Ru(0001), with a quarter layer of O in hcp hollows (2×2), reaction HfCl4 → HfCl3* + Cl* at a full inhibitor layer of aniline (bound by aniline → C6H6N* + ½ H2; 4.0 per nm²), less one molecule per cell,, 1.76 nm² cell, gas at 10 Pa; transition-state theory on optB88-vdW//r²SCAN+rVV10 (remark: not checked against measurements; from a constrained structure, not a true saddle; with estimated vibrations); log10(r_net / s⁻¹) per site at 150 °C, competing reactions neglected: 3.4; log10(r_net / s⁻¹) per site at 250 °C, competing reactions neglected: 2.9; log10(r_net / s⁻¹) per site at 350 °C, competing reactions neglected: 2.5
OH-terminated amorphous HfO2 (6.7 OH nm⁻²), reaction HfCl4 → HfCl3* + Cl* at a full inhibitor layer of benzotriazole (bound by benzotriazole + OH* → C6H4N3* + H2O; 4.2 per nm²), less one molecule per cell,, surface cell area 1.19 nm², p = 10 Pa; transition-state theory on optB88-vdW//r²SCAN+rVV10 (remark: not checked against measurements; from a constrained structure, not a true saddle; one patch of a glass that a learned potential made; other bonds change too; the product can fall back, so it assumes a further step that takes 1 s; the top may be a constrained point on the way into the layer; with estimated vibrations); log10(r_net / s⁻¹) per site at 150 °C, competing reactions neglected: 0.1; log10(r_net / s⁻¹) per site at 250 °C, competing reactions neglected: -2.5; log10(r_net / s⁻¹) per site at 350 °C, competing reactions neglected: -4.2
bare W(110) surface, reaction [C4H9S]* + W(CO)6 → [C4H9S]W(CO)5* + CO at a full inhibitor layer of butanethiol (bound by BuSH → C4H9S* + ½ H2; 6.1 per nm²), less one molecule per cell,, surface cell area 1.48 nm², p = 10 Pa; transition-state theory on r²SCAN+rVV10 (remark: not checked against measurements; from a constrained structure, not a true saddle; the reference layer relaxed to a lower form; the top may be a constrained point on the way into the layer; with estimated vibrations); log10(r_net / s⁻¹) per site at 150 °C, competing reactions neglected: -18.5; log10(r_net / s⁻¹) per site at 250 °C, competing reactions neglected: -15.7; log10(r_net / s⁻¹) per site at 350 °C, competing reactions neglected: -13.7
θ-TaN(0001), with a full layer of NH in the places of the next N, reaction Mo(CO)6 → Mo(CO)5* + CO, surface cell area 0.89 nm², p = 10 Pa; transition-state theory on r²SCAN+rVV10 (remark: this method missed its lab check on sticking probabilities; a product has no bond to the surface, and might desorb; a structure isn't fully relaxed); log10(r_net / s⁻¹) per site at 150 °C, competing reactions neglected: -10.3; log10(r_net / s⁻¹) per site at 250 °C, competing reactions neglected: -8.1; log10(r_net / s⁻¹) per site at 350 °C, competing reactions neglected: -6.6; log10(r_net / s⁻¹) per site at 450 °C, competing reactions neglected: -5.4
bare Mo(110) surface, reaction Ru(EtCp)(dmpd) → Ru(dmpd)* + EtCp* (Ru(EtCp)(dmpd) = (2,4-dimethylpentadienyl)(ethylcyclopentadienyl)ruthenium), surface cell area 1.12 nm², p = 10 Pa; transition-state theory on optB88-vdW//r²SCAN+rVV10 (remark: r2SCAN+rVV10 missed its lab check on sticking probabilities; a higher saddle may lie on the way; crowded by its periodic images; the adsorbed molecule has a nearly broken bond; with estimated vibrations); log10(r_net / s⁻¹) per site at 150 °C, competing reactions neglected: -12.5; log10(r_net / s⁻¹) per site at 250 °C, competing reactions neglected: -7.7; log10(r_net / s⁻¹) per site at 350 °C, competing reactions neglected: -4.4; log10(r_net / s⁻¹) per site at 450 °C, competing reactions neglected: -2.0
bare Cu(111) surface, reaction SiH3(NSi2H6) → SiH3* + NSi2H6* at a full inhibitor layer of aniline (bound by aniline → C6H6N* + ½ H2; 5.4 per nm²), surface cell area 1.48 nm², p = 10 Pa; transition-state theory on optB88-vdW//r²SCAN+rVV10 (remark: not checked against measurements; from a constrained structure, not a true saddle; the final products' energy is unknown; the top may be a constrained point on the way into the layer; with estimated vibrations); log10(r_net / s⁻¹) per site at 150 °C, competing reactions neglected: -63.9; log10(r_net / s⁻¹) per site at 250 °C, competing reactions neglected: -51.7; log10(r_net / s⁻¹) per site at 350 °C, competing reactions neglected: -43.3
OH-terminated amorphous SiO2 (4.1 OH nm⁻²), reaction O-H* + MoO2Cl2 → O-MoO2Cl* + HCl at a full inhibitor layer of octylphosphonic acid (bound by OctPO3H2 + OH* → PC8H18O3* + H2O; 4.1 per nm²), less one molecule per cell,, surface cell area 1.45 nm², p = 10 Pa; transition-state theory on optB88-vdW//r²SCAN+rVV10 (remark: not checked against measurements; from a constrained structure, not a true saddle; one patch of a glass that a learned potential made; the reference layer relaxed to a lower form; the separated products may be too high; the slab has a lower form; the top may be a constrained point on the way into the layer; with estimated vibrations); log10(r_net / s⁻¹) per site at 250 °C, competing reactions neglected: 1.6; log10(r_net / s⁻¹) per site at 400 °C, competing reactions neglected: 1.1; log10(r_net / s⁻¹) per site at 550 °C, competing reactions neglected: 0.8
bare TiN(100), reaction MoCl5 → MoCl4* + Cl* at a full inhibitor layer of 2,2,6,6-tetramethyl-3,5-heptanedione (enol) (bound by Hthd → C11H19O2* + ½ H2; 1.7 per nm²), less one molecule per cell,, 1.78 nm² cell, gas at 10 Pa; transition-state theory on optB88-vdW//r²SCAN+rVV10 (remark: not checked against measurements; its electronic state is in doubt; the product can fall back, so it assumes a further step that takes 1 s; with estimated vibrations); log10(r_net / s⁻¹) per site at 250 °C, competing reactions neglected: -0.3; log10(r_net / s⁻¹) per site at 400 °C, competing reactions neglected: -0.1; log10(r_net / s⁻¹) per site at 550 °C, competing reactions neglected: 0.0
rutile SnO2(110) with 4.7 nm⁻² terminal OH and 4.7 nm⁻² bridging OH, reaction O-H* + MoO2Cl2 → O-MoO2Cl* + HCl at a full inhibitor layer of (dimethylamino)trimethylsilane (bound by SiMe3(NMe2) + H* → SiC3H9* + C2H7N; 2.3 per nm²), surface cell area 1.29 nm², p = 10 Pa; transition-state theory on r²SCAN+rVV10 (remark: not checked against measurements; from a constrained structure, not a true saddle; sensitive to the slab's thickness; the products lie above the transition state; with estimated vibrations); log10(r_net / s⁻¹) per site at 250 °C, competing reactions neglected: -6.4; log10(r_net / s⁻¹) per site at 400 °C, competing reactions neglected: -4.4; log10(r_net / s⁻¹) per site at 550 °C, competing reactions neglected: -3.1
bare C54 TiSi2(001) surface, reaction Hf(MeCp)2Me(OMe) → Hf(MeCp)2Me* + OMe* (Hf(MeCp)2Me(OMe) = methoxo(methyl)bis(methylcyclopentadienyl)hafnium), surface cell area 1.57 nm², p = 10 Pa; transition-state theory on rev-vdW-DF2//r²SCAN+rVV10 (remark: this method missed its lab check on sticking probabilities; a lower, reacted state exists; other bonds change too; the product can fall back, so it assumes a further step that takes 1 s; the saddle may be that of another motion; the slab has a lower form); log10(r_net / s⁻¹) per site at 150 °C, competing reactions neglected: 4.0; log10(r_net / s⁻¹) per site at 250 °C, competing reactions neglected: 2.3; log10(r_net / s⁻¹) per site at 350 °C, competing reactions neglected: -0.7; log10(r_net / s⁻¹) per site at 450 °C, competing reactions neglected: -2.8
clean (111) face of CoSi2 exposing a Si-Co-Si triple layer, reaction [C5H14NSi]* + Ru(tmm)(CO)3 → [C5H14NSi]Ru(tmm)(CO)2* + CO (Ru(tmm)(CO)3 = tricarbonyl(trimethylenemethane)ruthenium) at a full inhibitor layer of (dimethylamino)trimethylsilane (bound by SiMe3(NMe2) → SiC5H14N* + H*; 2.7 per nm²), surface cell area 1.10 nm², p = 10 Pa; transition-state theory on rev-vdW-DF2//r²SCAN+rVV10 (remark: not checked against measurements; from a constrained structure, not a true saddle; the final products' energy is unknown; with estimated vibrations); log10(r_net / s⁻¹) per site at 150 °C, competing reactions neglected: -41.5; log10(r_net / s⁻¹) per site at 250 °C, competing reactions neglected: -34.1; log10(r_net / s⁻¹) per site at 350 °C, competing reactions neglected: -29.1
bare Pt(111) surface, reaction Ru(tmm)(CO)3 → Ru(tmm)(CO)2* + CO* (Ru(tmm)(CO)3 = tricarbonyl(trimethylenemethane)ruthenium) at a full inhibitor layer of acetic acid (bound by AcOH → C2H3O2* + ½ H2; 7.2 per nm²), surface cell area 1.67 nm², p = 10 Pa; transition-state theory on rev-vdW-DF2//r²SCAN+rVV10 (remark: not checked against measurements; from a constrained structure, not a true saddle; the final products' energy is unknown; the inhibitors move aside, over an unknown barrier; with estimated vibrations); log10(r_net / s⁻¹) per site at 150 °C, competing reactions neglected: -46.8; log10(r_net / s⁻¹) per site at 250 °C, competing reactions neglected: -38.3; log10(r_net / s⁻¹) per site at 350 °C, competing reactions neglected: -32.4